r2SCAN gives CaPtIn2 [Cmcm] (r2SCAN structure, axes a < c < b) a Fermi velocity averaged over the Fermi surface of 7.64 ×10⁵ m/s.
r2SCAN predicts that Ru2B3 [P63/mmc] (r2SCAN-relaxed structure) has a Fermi velocity averaged over the Fermi surface of 7.25 ×10⁵ m/s.
r2SCAN + spin-orbit coupling predicts that Sr4Bi3 [I-43d] (r2SCAN structure) (remark: without dispersion, so weakly bound layers or chains may lie too far apart) has a Fermi velocity averaged over the Fermi surface of 2.85 ×10⁵ m/s.
PBEsol gives YNiGe3 [Cmmm] (DFT-r2SCAN optimised structure, a_0 < c_0 < b_0) a Fermi velocity averaged over the Fermi surface of 6.93 ×10⁵ m/s.
HSE06 gives ZrAuGa [P-6m2] (r2SCAN structure) a Fermi velocity averaged over the Fermi surface of 4.39 ×10⁵ m/s.
r2SCAN + spin-orbit coupling gives SrAu2Ga2 [P4/nmm] (r2SCAN-relaxed structure) a Fermi velocity averaged over the Fermi surface of 7.02 ×10⁵ m/s.
r2SCAN gives Y3Pt2Ga9 [Immm] (r2SCAN-optimized geometry with lattice parameters a < b < c) a Fermi velocity averaged over the Fermi surface of 6.80 ×10⁵ m/s.
PBEsol predicts that MoPt2Si3 [Pmc21] (r2SCAN structure, axes a < c < b) has a Fermi velocity averaged over the Fermi surface of 6.16 ×10⁵ m/s.
LAK predicts that BaIr2Si2 [P21/c] (crystal structure from r²SCAN, cell edges b, c, a in order of increasing length) has a Fermi velocity averaged over the Fermi surface of 3.97 ×10⁵ m/s.
PBEsol predicts that HfBi2 [Pnnm] (r2SCAN structure, axes c < a < b) (remark: without dispersion, so weakly bound layers or chains may lie too far apart) has a Fermi velocity averaged over the Fermi surface of 3.63 ×10⁵ m/s.
HSE06 predicts that Zr2NiP [P21/m] (crystal structure from r2SCAN, cell edges b, a, c in order of increasing length) has a Fermi velocity averaged over the Fermi surface of 4.52 ×10⁵ m/s.
LAK predicts that Mg2Ir5B2As [P4/mbm] (r2SCAN structure) has a Fermi velocity averaged over the Fermi surface of 6.05 ×10⁵ m/s.
HSE06 predicts that Rh5B4 [P63/mmc] (r2SCAN-relaxed structure) has a Fermi velocity averaged over the Fermi surface of 5.16 ×10⁵ m/s.
LAK gives Pd5CdAs [P4/mmm] (r2SCAN-relaxed structure) a Fermi velocity averaged over the Fermi surface of 7.52 ×10⁵ m/s.
PBEsol predicts that ZrIrSn [P-62c] (r2SCAN structure) has a Fermi velocity averaged over the Fermi surface of 2.33 ×10⁵ m/s.
LAK gives CsCl-type PdAl (r2SCAN-relaxed structure) a Fermi velocity averaged over the Fermi surface of 11.4 ×10⁵ m/s.
r2SCAN + spin-orbit coupling gives LaCu2 [P6/mmm] (r2SCAN-relaxed structure) a Fermi velocity averaged over the Fermi surface of 6.34 ×10⁵ m/s.
HSE06 predicts that ScPd2Ga [Fm-3m] (r2SCAN-relaxed structure) (remark: the lattice has imaginary phonons at 295 K in one or more functionals) has a Fermi velocity averaged over the Fermi surface of 8.28 ×10⁵ m/s.
PBEsol gives La2PI2 [P-3m1] (r2SCAN-relaxed structure) (remark: without dispersion, so weakly bound layers or chains may lie too far apart) a Fermi velocity averaged over the Fermi surface of 4.94 ×10⁵ m/s.
PBEsol gives SrGa2H2 [P-3m1] (r2SCAN-relaxed structure) a Fermi velocity averaged over the Fermi surface of 6.06 ×10⁵ m/s.
LAK predicts that Li2AuIn [F-43m] (r2SCAN-relaxed structure) has a Fermi velocity averaged over the Fermi surface of 11.9 ×10⁵ m/s.
HSE06 gives Bi2Ta3S6 [P63/mcm] (r2SCAN-relaxed structure) a Fermi velocity averaged over the Fermi surface of 5.29 ×10⁵ m/s.
r2SCAN predicts that LaPdIn2 [Cmcm] (DFT-r2SCAN optimised structure, a_0 < c_0 < b_0) has a Fermi velocity averaged over the Fermi surface of 3.90 ×10⁵ m/s.
PBEsol predicts that LuNiPb [P-62m] (r2SCAN-relaxed structure) has a Fermi velocity averaged over the Fermi surface of 4.79 ×10⁵ m/s.